DFT results

Calculations on intermetallic TaNb$_{2}$Ru$_{9}$ (Cmmm, orthorhombic) with r2SCAN meta-GGA yield an average DOS within approximately ±0.4 eV of the Fermi level of 1.081 states/eV per atom.

With DFT (PBE), we obtain for HfZrNbN$_{3}$ (hafnium zirconium niobium nitride) (P3m1, trigonal) a cell volume per atom of 11.5 Å³ per atom.

Calculations on CuAu-ordered CuInSe$_{2}$ (+2% biaxial strain in the (001) plane) with PBEsol+D3 yield an energy relative to the unstrained structure of 3.231 meV atom⁻¹ and an average in-plane normal stress (+ tensile, − compressive) of 1.059 GPa.

With HSE06 hybrid DFT, we obtain for TiSiO$_{4}$ (Imm2, orthorhombic) (at 7.5 GPa) a theoretical band-gap energy of 5.66 eV.

Calculations on Mo$_{3}$WS$_{5}$Se$_{3}$ (P3m1, trigonal) (+1.6% biaxial strain in the (0001) plane) with MACE-MPA-0+D3(BJ) (machine-learned potential) yield a cell volume per atom of 19.0 Å³ per atom.

Calculations on Ti$_{3}$WSi$_{4}$ (titanium tungsten silicide) (Pm, monoclinic) with r2SCAN meta-GGA yield a heat of formation of -0.59 eV atom⁻¹.

Calculations on intermetallic Ir$_{6}$AgNi (P$\bar{6}$m2, hexagonal) with MACE-MPA-0 (machine-learned potential) yield a lowest optical phonon frequency at Γ (imaginary shown as negative) of 67.97 cm^-1.

With DFT (PBE), we obtain for Ga$_{3}$P$_{2}$Sb (Imm2, orthorhombic) a cell volume per atom of 23.6 Å³ per atom.

Calculations on Sc$_{2}$InGaO$_{6}$ (scandium indium gallium oxide) (R3, rhombohedral) (+0.5% biaxial strain in the (0001) plane) with DFT-LDA yield an energy relative to the unstrained structure of 0.642 meV atom⁻¹ and an average in-plane normal stress (+ tensile, − compressive) of 1.837 GPa.

With MACE-MPA-0 (machine-learned potential), we obtain for intermetallic VAg$_{3}$ (Pm$\bar{3}$m, cubic) (+0.5% uniaxial strain along [111]) a cell volume per atom of 17.7 Å³ per atom.

Calculations on Mg$_{2}$SSe (P$\bar{4}$m2, tetragonal) with r²SCAN+D3(BJ) yield a compression modulus of 58 GPa.

Calculations on γ-Si$_{3}$N$_{4}$ with DFT (PBEsol) (remark: doubtful: it includes the strain energy of another functional's geometry) yield an energy per atom referenced to the P63/m structure of 14.67 meV atom⁻¹.